Ti2Ir2SnTe (I-42d), (112) surface by r2SCAN (remark: may be polar) → surface energy per unit area 1.62 J/m^2
D022 TaPd3 (I4/mmm), (114) surface by r2SCAN → surface energy per unit area 2.28 J/m^2